Calculated properties

YPtBi (space group F-43m) by DFT (r2SCAN) => lowest zone-centre optic mode frequency (negative when imaginary) 111.9 1/cm
ordered Sb2S1.5Te1.5, atomically thin sheet by DFT (PBEsol) => calculated bandgap 0.00 eV
Ta5MoC6 (space group C2/m, No. 12), at 20 GPa by DFT (LDA) => electronic density of states near the Fermi level (within about 0.4 eV) 0.319 states/eV per atom
ordered In0.5Ga1.5O3 (space group Cm, No. 8), ε_biax = -3% in the (010) plane, all other strains zero by PET-OMat-S (machine-learned potential) => energy difference ΔE with respect to the unstrained lattice 23.38 meV/atom, half-trace of the in-plane stress tensor (compression negative) -10.96 GPa
Ag4Rh2HgSi (space group R3m) by DFT (PBEsol) => electronic density of states near the Fermi level (within about 0.2 eV) 0.506 states/eV per atom
Ga2AlAs3 (space group P-4m2, No. 115) by DFT (PBEsol) => hole effective mass (harmonic mean over directions) 0.124 mₑ
AgCrSeTe (space group R3m), -1.5% biaxial strain in the (0001) plane by DFT (PBEsol) => ε_⊥ (normal to the (0001) plane) 2.378 %
GeO, atomically thin sheet by WC => E_vac − E_CBM 3.48 eV